DFT results

| formula | system | method | remark | result |
|---|---|---|---|---|
| single-silanol-terminated (101) surface of α-cristobalite SiO2 with a hydroxyl density of 4.9 nm⁻² | etch step (*O)3TiF + HF(g) + H2O(g) → (*O)2TiF2···*OH + H2O(g) (HF adding across the Ti-O back bond, with H2O as the proton's relay; Ti in place of the reacting Si atom), supercell cross-section 1.63 nm² | transition-state theory on rev-vdW-DF2//r2SCAN+rVV10 | r2SCAN+rVV10 missed its lab check on barriers; a lower adsorbed state, with the proton already passed, may exist; the products lie above the transition state | log₁₀[k(25 °C)/s⁻¹] for reaction from the adsorbed complex 9.3; log₁₀[k(250 °C)/s⁻¹] for reaction from the adsorbed complex 10.7; log₁₀[k(600 °C)/s⁻¹] for reaction from the adsorbed complex 11.4 |
| hydrogen-terminated Si(110) surface | reaction SiHCl(g) + H* → SiH2Cl* (insertion in a surface bond) at a surface Si atom, periodic surface cell, 1.25 nm² | transition-state theory on ωB97M-V//r2SCAN+rVV10 | not checked against measurements | lg(k/s⁻¹), adsorbed state → TS, at 800 °C 11.3; lg(k/s⁻¹), adsorbed state → TS, at 1000 °C 11.5 |
| H-covered Ge(111) with one adatom bound to each topmost Ge | etch step (*Ge)GeI3 → *GeI + GeI2(g) (GeI2 leaving), supercell cross-section 1.25 nm² | transition-state theory on r2SCAN+rVV10 | this method missed its lab check on barriers | log10(k/s⁻¹) for barrier crossing at 25 °C -2.8; log10(k/s⁻¹) for barrier crossing at 250 °C 3.9; log10(k/s⁻¹) for barrier crossing at 600 °C 7.4 |
| Si(001)-(2×1):Cl surface with SB steps of the rebonded type, bare only at the reaction site | reaction H* + H* → H2(g) (recombinative desorption) at two neighbouring rebonded atoms at a step's foot (Ge-H and Ge-H), periodic surface cell, 4.73 nm² | transition-state theory on RPBE//r2SCAN+rVV10 | r2SCAN+rVV10 missed its lab check on barriers; a state with two lone dangling bonds may have a lower, spin-polarized form | log10 of the rate constant in s⁻¹ at 400 °C 4.2; log10 of the rate constant in s⁻¹ at 600 °C 6.5; log10 of the rate constant in s⁻¹ at 800 °C 8.0; log10 of the rate constant in s⁻¹ at 1000 °C 9.0 |
| W(110) whose terrace holds 3.5 F atoms per nm² | etch step *WO + *F → WOF(g) (the W is an adatom, and takes F from the terrace), 1.13 nm^2 surface supercell | transition-state theory on RPBE//r2SCAN+rVV10 | not checked against measurements; a higher saddle may lie on the way; the products lie above the transition state; the saddle may be that of another motion | log10 of the rate constant for crossing the barrier (in s⁻¹) at 25 °C 8.4; log10 of the rate constant for crossing the barrier (in s⁻¹) at 250 °C 10.3; log10 of the rate constant for crossing the barrier (in s⁻¹) at 600 °C 11.3 |
| Si(001)-(2×1) with spectator H adatoms and a single C atom in the closest equivalent top-layer site without a direct bond to the reaction site | reaction Si2H6(g) → SiH3* + SiH3* (dissociative adsorption) at the two atoms of one dimer (bare Si and bare Si), periodic surface cell, 2.36 nm² | transition-state theory on HSE06-D3(BJ)//r2SCAN+rVV10 | r2SCAN+rVV10 missed its lab check on barriers | lg(k/s⁻¹), adsorbed state → TS, at 800 °C 10.6; lg(k/s⁻¹), adsorbed state → TS, at 1000 °C 10.8 |
| (110) ZnF2 surface | ligand transfer F* + Si(CH3)4 → CH3* + SiF(CH3)3, which hands CH3 to a top Zn atom (originally bonded to 5 F), 1.65 nm^2 surface supercell | transition-state theory on rev-vdW-DF2//r2SCAN+rVV10 | r2SCAN+rVV10 missed its lab check on barriers | log10 of the rate coefficient in s⁻¹ for crossing the activation barrier from the adsorbed state, 150 °C -5.8; log10 of the rate coefficient in s⁻¹ for crossing the activation barrier from the adsorbed state, 250 °C -2.2; log10 of the rate coefficient in s⁻¹ for crossing the activation barrier from the adsorbed state, 350 °C 0.2 |
| clean GaAs (110) | reaction Mg(C5H5)2(g) → MgC5H5* + C5H5* (dissociative adsorption; MgC5H5 goes to the Ga atom and C5H5 to the As atom) at two top atoms that surface each other across a trough (bare Ga and bare As), periodic surface cell, 1.35 nm² | transition-state theory on rev-vdW-DF2//r2SCAN+rVV10 | r2SCAN+rVV10 missed its lab check on barriers; a lower path may exist | log10[k(400 °C)/s⁻¹], starting from an intermediate -2.0; log10[k(550 °C)/s⁻¹], starting from an intermediate 0.8; log10[k(700 °C)/s⁻¹], starting from an intermediate 2.8 |